Calculated properties

According to revTPSS, a neutral Sb monovacancy (VSb) in Na4RuPtSb4 (P-1, #2) (calculated in a cell of 30 atoms) has a density of states within about 0.4 eV of the Fermi level of 0.490 states/eV per atom.
At the DFT (PBE) level, In3Ga2AsSb4 (R3m, #160) shows a shear modulus (Hill average) of 19.69 GPa, a Young's modulus (Hill average) of 50.95 GPa, an elastic constant C11 of 68.12 GPa, an elastic constant C12 of 32.54 GPa, an elastic constant C13 of 21.91 GPa and an elastic constant C33 of 81.96 GPa.